Computed values

According to r2SCAN meta-GGA, interstitial Si in alpha-quartz SiO2 (P3221) (charge +4, C1 symmetry, atom: the defect's Si, with 4 O as neighbours) (remark: further local modes may be missing) has an Einstein wavenumber ν̃_E in the stiffest direction with the remaining atoms held fixed of 788 1/cm, a single-atom vibrational frequency along the axis of intermediate stiffness with all other atoms frozen of 674 1/cm and an Einstein wavenumber along the softest principal axis (all other atoms fixed) of 449 1/cm.
According to r2SCAN meta-GGA, the (H$_{i}$ + H$_{i}$) complex in HfO$_4$Si (I4$_1$/amd) (charge -2, C2 symmetry, atom: the other of the defect's two H, with 2 Si as neighbours) has an Einstein wavenumber ν̃_E in the stiffest direction with the remaining atoms held fixed of 2050 1/cm, a single-atom vibrational frequency along the axis of intermediate stiffness with all other atoms frozen of 1358 1/cm and an Einstein wavenumber along the softest principal axis (all other atoms fixed) of 1016 1/cm.
At the RPBE level, the C$_{B}$ defect in hexagonal BN (at the measured lattice, charge +1, D3h symmetry, atom: the defect's C, with 3 N as neighbours) shows an Einstein wavenumber ν̃_E in the stiffest direction with the remaining atoms held fixed of 1197 1/cm.
At the RPBE at r2SCAN's lattice level, the (Mg$_{C}$ + N$_{C}$) complex in diamond (C) (charge +1, C3v symmetry, atom: the defect's N, with 3 C and 1 Mg as neighbours) shows an Einstein wavenumber ν̃_E in the stiffest direction with the remaining atoms held fixed of 948 1/cm.
According to r2SCAN meta-GGA, F on N's site in wurtzite GaN (P63mc) (charge +2, C3v symmetry, atom: the defect's F, with 4 Ga as neighbours) has an Einstein wavenumber ν̃_E in the stiffest direction with the remaining atoms held fixed of 233 1/cm, a single-atom vibrational frequency along the axis of intermediate stiffness with all other atoms frozen of 231 1/cm, an Einstein wavenumber along the softest principal axis (all other atoms fixed) of 226 1/cm and a highest local vibrational mode (LVM) frequency with only this atom allowed to move (72-site supercell, single-k-point sampling) of 235 1/cm.
According to r2SCAN meta-GGA, the (As$_{Si}$ + O$_{i}$) complex in 4H-CSi (4H polytype, charge +1, C1 symmetry, atom: the defect's O, with 1 C and 2 Si as neighbours) has an Einstein wavenumber ν̃_E in the stiffest direction with the remaining atoms held fixed of 1077 1/cm, a single-atom vibrational frequency along the axis of intermediate stiffness with all other atoms frozen of 488 1/cm and an Einstein wavenumber along the softest principal axis (all other atoms fixed) of 252 1/cm.
According to r2SCAN meta-GGA, the (Vac$_{As}$ + H$_{i}$) complex in AlAs (charge -2, Cs symmetry, atom: the defect's H, with 2 Al as neighbours) has an Einstein wavenumber ν̃_E in the stiffest direction with the remaining atoms held fixed of 1842 1/cm, a single-atom vibrational frequency along the axis of intermediate stiffness with all other atoms frozen of 442 1/cm and an Einstein wavenumber along the softest principal axis (all other atoms fixed) of 410 1/cm.
According to r2SCAN meta-GGA, the (Mo$_{In}$ + O$_{i}$) complex in bixbyite In$_2$O$_3$ (charge +3, C1 symmetry, atom: the defect's O, with 1 O, 1 Mo and 1 In as neighbours) (remark: the defect has a further local mode, which wasn't calculated) has an Einstein wavenumber ν̃_E in the stiffest direction with the remaining atoms held fixed of 710 1/cm, a single-atom vibrational frequency along the axis of intermediate stiffness with all other atoms frozen of 503 1/cm and an Einstein wavenumber along the softest principal axis (all other atoms fixed) of 305 1/cm.
At the r2SCAN meta-GGA level, the (C$_{Si}$ + Vac$_{Si}$) complex in β-N$_4$Si$_3$ (charge -4, C1 symmetry, atom: the defect's C, with 3 N as neighbours) (remark: the structure may be metastable in r2SCAN; further local modes may be missing) shows an Einstein wavenumber ν̃_E in the stiffest direction with the remaining atoms held fixed of 1291 1/cm, a single-atom vibrational frequency along the axis of intermediate stiffness with all other atoms frozen of 719 1/cm and an Einstein wavenumber along the softest principal axis (all other atoms fixed) of 604 1/cm.
At the r2SCAN meta-GGA level, the (In$_{Hf}$ + N$_{O}$) complex in monoclinic HfO$_2$ (P2$_1$/c) (charge +3, at a 3-fold site of O, C1 symmetry, atom: the defect's N, with 2 O and 2 Hf as neighbours) shows an Einstein wavenumber ν̃_E in the stiffest direction with the remaining atoms held fixed of 907 1/cm, a single-atom vibrational frequency along the axis of intermediate stiffness with all other atoms frozen of 744 1/cm and an Einstein wavenumber along the softest principal axis (all other atoms fixed) of 316 1/cm.
According to r2SCAN meta-GGA, the (C$_{S}$ + Cl$_{S}$) complex in 2H-MoS$_2$ (2H polytype, at the measured lattice, charge -1, C3v symmetry, atom: the defect's C, with 3 Mo as neighbours) has an Einstein wavenumber ν̃_E in the stiffest direction with the remaining atoms held fixed of 631 1/cm, a single-atom vibrational frequency along the axis of intermediate stiffness with all other atoms frozen of 622 1/cm and an Einstein wavenumber along the softest principal axis (all other atoms fixed) of 576 1/cm.
At the r2SCAN meta-GGA level, the C$_{O}$ defect in alpha-Al$_2$O$_3$ (R$\bar{3}$c) (charge -1, C2 symmetry, atom: the defect's C, with 4 Al as neighbours) shows an Einstein wavenumber ν̃_E in the stiffest direction with the remaining atoms held fixed of 899 1/cm, a single-atom vibrational frequency along the axis of intermediate stiffness with all other atoms frozen of 789 1/cm and an Einstein wavenumber along the softest principal axis (all other atoms fixed) of 561 1/cm.